Simulation summary

compound	case	theory	remark	result
M-phase (P21/c) ZrO2 (010) film with 6 layers of metal ions and vacuum on both sides	without adsorbed species	r2SCAN+rVV10	not checked against measurements	cation interlayer distance d_1,2, counted from the surface and averaged over the two sides of the slab 2.409 Å; cation interlayer distance d_2,3, counted from the surface and averaged over the two sides of the slab 2.668 Å; cation interlayer distance d_3,4, counted from the surface and averaged over the two sides of the slab 2.598 Å
free-standing slab model of the (011) surface of polar orthorhombic Pmn2_1 HfO2 containing 5 cation layers	indexed on a 3.4 × 5.1 × 3.8 Å cell, with 1 × (OH⁻ added on the positive face and H⁺ added on the negative face) per 43 Å² cell, faces named by its polarization as cut	r2SCAN+rVV10	not checked against measurements; the film left that phase as it relaxed, and what it became depends on the search	separation of cation layers 1 and 2 (layer 1 at the face with positive polarization charge) 3.105 Å; separation of cation layers 2 and 3 (layer 1 at the face with positive polarization charge) 2.982 Å; separation of cation layers 3 and 4 (layer 1 at the face with positive polarization charge) 2.986 Å; separation of cation layers 4 and 5 (layer 1 at the face with positive polarization charge) 2.979 Å
M-phase (P21/c) Hf0.5Zr0.5O2 (010) film with 3 layers of metal ions and vacuum on both sides	plane-by-plane Hf/Zr ordering, uncovered surfaces	r2SCAN+rVV10	not checked against measurements; it may have no barrier to the lower form; only metastable	cation interlayer distance d_1,2, counted from the higher-vacuum-level face 2.591 Å; cation interlayer distance d_2,3, counted from the higher-vacuum-level face 2.640 Å